Ge$_{5}$S$_{2}$Se$_{2}$Te (Cm), neutral selenium vacancy (V$_\text{Se}$) (site 2 of 2), 30-atom supercell, referenced to the pure elements / SCAN+rVV10 (remark: doubtful: it includes the strain energy of another functional's geometry) / ΔE$_{f}$ 2.23 eV
InSc$_{4}$Y$_{3}$N$_{8}$ (Cm), neutral scandium vacancy (V$_\text{Sc}$) (site 1 of 4), 32-atom supercell, referenced to the pure elements / r2SCAN / ΔE$_{f}$ 9.91 eV
Ga$_{2}$CoTi$_{6}$ (P$\bar{6}$2m), neutral hydrogen in an interstitial position (H$_\text{i}$), 27-atom supercell, referenced to the pure elements / vdW-DF3-opt1 (remark: doubtful: it includes the strain energy of another functional's geometry) / ΔE$_{f}$ -0.80 eV
KInW2O8 (P-3m1), neutral O vacancy (1-fold site), 36-atom cell, from the pure elements / PBEsol / ΔE$_{f}$ 4.87 eV
AlY$_{3}$N (Cmcm), neutral yttrium vacancy (V$_\text{Y}$) (14-fold site), 30-atom supercell, referenced to the pure elements / r2SCAN / ΔE$_{f}$ 2.83 eV
AgPtLa$_{2}$Mg$_{4}$ (Amm2), neutral silver vacancy (V$_\text{Ag}$), 32-atom supercell, referenced to the pure elements / PBEsol / ΔE$_{f}$ 1.14 eV
Al$_{4}$TaTi$_{3}$ (C2/m), neutral titanium on the aluminum site (Ti$_\text{Al}$) (site 2 of 2), 32-atom supercell, referenced to the pure elements / HSE06 (remark: doubtful: it includes the strain energy of another functional's geometry) / ΔE$_{f}$ 1.06 eV
K2HgSnSe4 (I-42m), neutral Se vacancy, 32-atom cell, from the pure elements / PBEsol / ΔE$_{f}$ 1.16 eV
Bi$_{3}$Ba$_{5}$O (Fmmm), neutral oxygen vacancy (V$_\text{O}$), 36-atom supercell, referenced to the pure elements / vdW-DF2 (remark: doubtful: it includes the strain energy of another functional's geometry) / ΔE$_{f}$ 5.63 eV
Ga$_{3}$Sr$_{3}$N$_{5}$ (P$\bar{1}$), neutral nitrogen vacancy (V$_\text{N}$) (site 2 of 5), 44-atom supercell, referenced to the pure elements / HSE06 / ΔE$_{f}$ 2.44 eV
IrZnF$_{6}$ (R$\bar{3}$), neutral copper in an interstitial position (Cu$_\text{i}$), 32-atom supercell, referenced to the pure elements / vdW-DF (remark: doubtful: it includes the strain energy of another functional's geometry) / ΔE$_{f}$ 0.56 eV
GaAu$_{2}$PdSc$_{4}$ (R$\bar{3}$m), neutral palladium on the scandium site (Pd$_\text{Sc}$) (14-fold site), 32-atom supercell, referenced to the pure elements / r2SCAN+SOC (remark: doubtful: it includes the strain energy of another functional's geometry) / ΔE$_{f}$ 0.35 eV